Relaxed structures from a DFT study of W(C2H4)Cl5 adsorbed on W(110)

They can include metastable forms and reference structures, such as a clean host or a free molecule. Learned potentials proposed many of the starting structures, and made any amorphous part.

A slab (C2Cl5H4W65, net moment 0.8 μB), relaxed in rev-vdW-DF2 with the first 32 atoms held:
76
Lattice="10.9878 0 0 -3.6626 10.3594 0 0 0 27.5" pbc="T T F"
W 0 0 6
W 2.747 0 6
W 5.494 0 6
W 8.241 0 6
W -0.916 2.59 6
W 1.831 2.59 6
W 4.578 2.59 6
W 7.325 2.59 6
W -1.831 5.18 6
W 0.916 5.18 6
W 3.663 5.18 6
W 6.41 5.18 6
W -2.747 7.769 6
W 0 7.769 6
W 2.747 7.769 6
W 5.494 7.769 6
W 0.916 1.295 8.243
W 3.663 1.295 8.243
W 6.41 1.295 8.243
W 9.156 1.295 8.243
W 0 3.885 8.243
W 2.747 3.885 8.243
W 5.494 3.885 8.243
W 8.241 3.885 8.243
W -0.916 6.475 8.243
W 1.831 6.475 8.243
W 4.578 6.475 8.243
W 7.325 6.475 8.243
W -1.831 9.064 8.243
W 0.916 9.064 8.243
W 3.663 9.064 8.243
W 6.41 9.064 8.243
W 2.738 0.004 10.486
W 10.977 0.003 10.484
W -0.912 2.594 10.514
W 1.822 2.597 10.495
W 4.581 2.59 10.478
W 7.328 2.578 10.478
W -1.82 5.174 10.499
W 0.911 5.183 10.498
W 3.664 5.178 10.488
W 6.413 5.175 10.485
W -2.745 7.771 10.483
W -0.001 7.775 10.487
W 2.748 7.771 10.493
W 5.495 7.765 10.487
W 1.826 10.358 10.487
W 4.574 10.353 10.482
W 3.692 1.3 12.642
W 6.395 1.29 12.64
W 2.783 3.915 12.628
W 7.295 6.513 12.645
W 3.648 9.05 12.643
W 6.403 9.051 12.645
W 0.95 1.279 12.669
W 9.133 1.271 12.708
W 0.026 3.892 12.741
W 5.513 3.888 12.652
W 8.208 3.911 12.655
W -0.91 6.508 12.659
W 1.845 6.495 12.652
W 4.581 6.476 12.664
W -1.84 9.072 12.652
W 0.908 9.068 12.659
Cl -1.473 4.674 14.715
Cl 0.983 2.62 14.835
Cl 9.083 1.25 15.21
H 0.374 0.256 16.748
W -0.794 2.804 16.685
C 0.373 1.127 17.411
Cl 8.178 3.464 17.591
Cl 0.594 4.367 17.567
H 1.371 1.421 17.751
H 9.371 0.685 18.246
C 10.226 1.368 18.267
H -0.617 1.844 19.242

A slab (C2Cl5H4W65), relaxed in rev-vdW-DF2 with the first 32 atoms held:
76
Lattice="10.9878 0 0 -3.6626 10.3594 0 0 0 27.5" pbc="T T F"
W 0 0 6
W 2.747 0 6
W 5.494 0 6
W 8.241 0 6
W -0.916 2.59 6
W 1.831 2.59 6
W 4.578 2.59 6
W 7.325 2.59 6
W -1.831 5.18 6
W 0.916 5.18 6
W 3.663 5.18 6
W 6.41 5.18 6
W -2.747 7.769 6
W 0 7.769 6
W 2.747 7.769 6
W 5.494 7.769 6
W 0.916 1.295 8.243
W 3.663 1.295 8.243
W 6.41 1.295 8.243
W 9.156 1.295 8.243
W 0 3.885 8.243
W 2.747 3.885 8.243
W 5.494 3.885 8.243
W 8.241 3.885 8.243
W -0.916 6.475 8.243
W 1.831 6.475 8.243
W 4.578 6.475 8.243
W 7.325 6.475 8.243
W -1.831 9.064 8.243
W 0.916 9.064 8.243
W 3.663 9.064 8.243
W 6.41 9.064 8.243
W 10.97 0.007 10.501
W -0.912 2.583 10.492
W 1.845 2.591 10.471
W 4.599 2.578 10.515
W 7.341 2.57 10.493
W -1.822 5.208 10.464
W 0.922 5.175 10.489
W 3.674 5.173 10.487
W 6.425 5.183 10.481
W 5.504 7.747 10.477
W 0.009 7.775 10.496
W 2.76 7.761 10.472
W 8.23 7.777 10.489
W -0.929 10.354 10.474
W 1.819 10.354 10.485
W 4.577 10.354 10.51
W 2.735 3.898 12.643
W 8.287 3.92 12.607
W 4.58 6.44 12.631
W -0.936 6.535 12.625
W -1.777 9.04 12.649
W 3.665 9.011 12.632
W 0.916 9.069 12.623
W 0.92 1.304 12.658
W 3.638 1.25 12.683
W 5.532 3.813 12.701
W 0.072 3.869 12.664
W 1.881 6.448 12.685
W 7.294 6.471 12.722
W 6.421 9.009 12.684
W 6.413 1.183 12.773
W 9.103 1.344 12.846
Cl 10.627 0.234 14.591
Cl 3.906 3.046 14.601
Cl 0.305 5.628 14.6
W 7.786 2.588 14.786
Cl 7.848 5.154 14.899
Cl 6.18 0.849 15.235
H -0.592 2.704 15.899
C 9.411 2.907 16.329
H 8.893 0.803 16.669
C 8.58 1.846 16.754
H 9.313 3.895 16.788
H 7.803 2.024 17.507

A slab (C2Cl5H4W65), relaxed in rev-vdW-DF2 with the first 32 atoms held:
76
Lattice="10.9878 0 0 -3.6626 10.3594 0 0 0 27.5" pbc="T T F"
W 0 0 6
W 2.747 0 6
W 5.494 0 6
W 8.241 0 6
W -0.916 2.59 6
W 1.831 2.59 6
W 4.578 2.59 6
W 7.325 2.59 6
W -1.831 5.18 6
W 0.916 5.18 6
W 3.663 5.18 6
W 6.41 5.18 6
W -2.747 7.769 6
W 0 7.769 6
W 2.747 7.769 6
W 5.494 7.769 6
W 0.916 1.295 8.243
W 3.663 1.295 8.243
W 6.41 1.295 8.243
W 9.156 1.295 8.243
W 0 3.885 8.243
W 2.747 3.885 8.243
W 5.494 3.885 8.243
W 8.241 3.885 8.243
W -0.916 6.475 8.243
W 1.831 6.475 8.243
W 4.578 6.475 8.243
W 7.325 6.475 8.243
W -1.831 9.064 8.243
W 0.916 9.064 8.243
W 3.663 9.064 8.243
W 6.41 9.064 8.243
W 0.014 0.002 10.487
W 5.484 0.007 10.498
W 8.247 0 10.488
W -0.911 2.593 10.486
W 1.852 2.581 10.489
W 4.59 2.589 10.504
W 7.338 2.608 10.475
W -1.823 5.181 10.477
W 0.92 5.163 10.477
W 3.651 5.172 10.476
W 6.408 5.18 10.495
W -0.007 7.749 10.466
W 2.735 7.76 10.501
W 5.479 7.77 10.477
W 8.223 7.781 10.492
W -0.903 10.349 10.523
W 9.153 1.307 12.628
W -0.007 3.846 12.644
W 2.747 3.895 12.639
W -0.941 6.452 12.611
W 7.368 6.454 12.622
W 0.891 1.302 12.665
W 6.442 1.306 12.719
W 8.265 3.865 12.688
W 5.429 3.97 12.671
W 1.842 6.44 12.702
W 4.608 6.474 12.665
W -1.811 8.986 12.673
W 0.86 9.021 12.714
W 6.385 9.068 12.713
W 3.627 9.161 12.668
W 3.701 1.303 12.823
H 2.777 1.605 14.616
Cl 6.763 3.203 14.614
Cl 4.875 8.095 14.567
Cl -3.083 9.966 14.592
W 1.698 10.341 14.767
Cl 1.416 7.659 14.921
C 3.716 1.302 15.228
H 4.112 2.215 15.696
H -0.836 9.739 15.865
C 3.599 0.12 16.066
Cl 3.295 10.346 16.466
H 3.876 0.217 17.121

A slab (C2Cl5H4W65), relaxed in rev-vdW-DF2 with the first 32 atoms held:
76
Lattice="10.9878 0 0 -3.6626 10.3594 0 0 0 27.5" pbc="T T F"
W 0 0 6
W 2.747 0 6
W 5.494 0 6
W 8.241 0 6
W -0.916 2.59 6
W 1.831 2.59 6
W 4.578 2.59 6
W 7.325 2.59 6
W -1.831 5.18 6
W 0.916 5.18 6
W 3.663 5.18 6
W 6.41 5.18 6
W -2.747 7.769 6
W 0 7.769 6
W 2.747 7.769 6
W 5.494 7.769 6
W 0.916 1.295 8.243
W 3.663 1.295 8.243
W 6.41 1.295 8.243
W 9.156 1.295 8.243
W 0 3.885 8.243
W 2.747 3.885 8.243
W 5.494 3.885 8.243
W 8.241 3.885 8.243
W -0.916 6.475 8.243
W 1.831 6.475 8.243
W 4.578 6.475 8.243
W 7.325 6.475 8.243
W -1.831 9.064 8.243
W 0.916 9.064 8.243
W 3.663 9.064 8.243
W 6.41 9.064 8.243
W 0.015 0.021 10.463
W 8.24 -0.001 10.492
W 1.817 2.598 10.504
W 4.577 2.585 10.488
W 7.336 2.586 10.473
W 10.067 2.591 10.498
W 0.905 5.187 10.493
W 3.637 5.165 10.459
W 6.402 5.176 10.479
W 9.148 5.177 10.489
W 0.006 7.769 10.494
W 2.743 7.783 10.483
W 5.501 7.765 10.485
W 8.238 7.773 10.504
W -0.9 10.355 10.502
W 1.847 10.354 10.506
W 5.5 3.879 12.632
W 8.197 3.92 12.626
W 4.567 6.442 12.639
W -0.936 6.48 12.646
W 0.969 1.244 12.66
W 6.452 1.294 12.673
W 9.109 1.329 12.668
W 3.591 1.354 12.668
W -0.049 3.946 12.749
W 2.817 3.853 12.661
W 1.849 6.474 12.654
W 0.97 9.008 12.734
W -1.877 9.113 12.666
W 6.421 9.067 12.675
W 7.288 6.439 12.837
W 3.696 9.021 12.753
Cl 4.906 0.551 14.572
Cl -0.362 2.079 14.587
Cl 1.604 4.84 14.61
W 5.581 7.754 14.64
Cl -0.635 8.134 14.611
H 8.258 6.276 14.71
C 7.253 6.454 15.226
Cl 3.684 8.95 15.405
H 6.887 5.503 15.63
H 7.912 8.408 16.045
C 7.178 7.603 16.132
H 6.853 7.406 17.16

A slab (C2Cl5H4W65, net moment 0.8 μB), relaxed in rev-vdW-DF2 with the first 32 atoms held:
76
Lattice="10.9878 0 0 -3.6626 10.3594 0 0 0 27.5" pbc="T T F"
W 0 0 6
W 2.747 0 6
W 5.494 0 6
W 8.241 0 6
W -0.916 2.59 6
W 1.831 2.59 6
W 4.578 2.59 6
W 7.325 2.59 6
W -1.831 5.18 6
W 0.916 5.18 6
W 3.663 5.18 6
W 6.41 5.18 6
W -2.747 7.769 6
W 0 7.769 6
W 2.747 7.769 6
W 5.494 7.769 6
W 0.916 1.295 8.243
W 3.663 1.295 8.243
W 6.41 1.295 8.243
W 9.156 1.295 8.243
W 0 3.885 8.243
W 2.747 3.885 8.243
W 5.494 3.885 8.243
W 8.241 3.885 8.243
W -0.916 6.475 8.243
W 1.831 6.475 8.243
W 4.578 6.475 8.243
W 7.325 6.475 8.243
W -1.831 9.064 8.243
W 0.916 9.064 8.243
W 3.663 9.064 8.243
W 6.41 9.064 8.243
W 5.493 0.005 10.487
W 8.24 -0.001 10.493
W 1.819 2.597 10.497
W 4.572 2.597 10.485
W 7.321 2.59 10.488
W 10.071 2.588 10.494
W -1.821 5.171 10.495
W 0.912 5.174 10.512
W 3.655 5.192 10.483
W 6.406 5.18 10.479
W -2.738 7.766 10.485
W 0.014 7.765 10.484
W 2.751 7.776 10.481
W 5.499 7.771 10.487
W -3.66 10.356 10.49
W -0.915 10.356 10.48
W 0.903 1.252 12.638
W 3.672 1.266 12.643
W 8.205 3.858 12.634
W 4.597 6.486 12.642
W 7.297 6.473 12.643
W 0.921 9.084 12.644
W 3.679 9.087 12.638
W 6.402 1.298 12.661
W 9.143 1.275 12.652
W -0.017 3.864 12.744
W 2.772 3.858 12.662
W 5.474 3.885 12.652
W -0.945 6.488 12.661
W 1.855 6.511 12.717
W -1.825 9.048 12.654
W 6.415 9.06 12.662
Cl 1.493 3.304 14.802
Cl -1.063 5.098 14.821
Cl 2.007 6.594 15.171
H 9.727 2.924 16.564
W 0.685 4.958 16.648
H 0.316 2.261 17.204
C -0.362 3.12 17.16
Cl -0.269 6.9 17.427
Cl 2.624 4.457 17.703
C -0.421 4.026 18.272
H -1.358 4.545 18.489
H 0.193 3.831 19.155
